Computed values

| Formula | Space group | Case | Functional | Remark | Hole effective mass (harmonic mean over directions) [m_0] |
|---|---|---|---|---|---|
| cubic SrZrO3 | Pm-3m | at 7.5 GPa | DFT-LDA | doubtful | 1.162 |
| Ga₂SeS | #186 | (0001) plane strained biaxially by +1.5% | r²SCAN | - | 0.337 |